Simulation summary

At the r2SCAN+rVV10 level, Al2Sn4O11 [P-1] shows a formation energy from the elements of -2.2 eV per atom.